Simulation summary

* Zr3SnN (space group Pm-3m), (100) surface: r2SCAN (remark: on the Zr2N side of (100), O next to Zr, H to N and Zr) r2SCAN H2O* dissociation barrier 0.25 eV, r2SCAN transition-state energy for H2O dissociation -0.487 eV